Simulation summary

| compound | space group | case | method | remark | result |
|---|---|---|---|---|---|
| V3W5 | Cmmm, No. 65 | - | LDA | doubtful | density of states N(E) averaged over approximately E_F ± 0.2 eV 0.565 states/eV per atom |
| δ-Al3Pd2 | - | - | PBEsol | - | density of states N(E) averaged over approximately E_F ± 0.2 eV 0.231 states/eV per atom; Hill shear modulus 68.01 GPa; VRH-averaged elastic modulus E 175.7 GPa; single-crystal elastic constant C11 223.7 GPa; single-crystal elastic constant C12 96.93 GPa; single-crystal elastic constant C13 88.16 GPa |
| RhPd4Zn5 | P4/mmm | +3% uniaxial strain along [001], other dimensions held | vdW-DF2 | - | density of states N(E) averaged over approximately E_F ± 0.2 eV 0.377 states/eV per atom; energy relative to the unstrained structure 5.810 meV/atom; stress along the uniaxial loading direction (positive for tension) 3.688 GPa |
| HFeOSe | Pm, No. 6 | -3% equibiaxial strain in (010) | revTPSS | - | density of states N(E) averaged over approximately E_F ± 0.2 eV 0.318 states/eV per atom; largest atomic spin magnetic moment 3.580 Bohr magnetons |
| Ni3RuGe2Si2 | Amm2, No. 38 | - | PBEsol | - | density of states N(E) averaged over approximately E_F ± 0.2 eV 0.203 states/eV per atom |
| rhombohedral Bi | R-3m | +1.5% uniaxial strain along [11-20] | r²SCAN | doubtful: the k-mesh, or the interpolation on it, may be too coarse | density of states N(E) averaged over approximately E_F ± 0.2 eV 0.073 states/eV per atom |
| ordered HgSe0.8Te0.2 | Immm, No. 71 | cell parameters taken from Sn5Se4Te | TASK | doubtful | density of states N(E) averaged over approximately E_F ± 0.2 eV 0.536 states/eV per atom |
| AuPdSrAsSb | P4/nmm, No. 129 | - | r2SCAN+SOC | - | density of states N(E) averaged over approximately E_F ± 0.2 eV 0.336 states/eV per atom |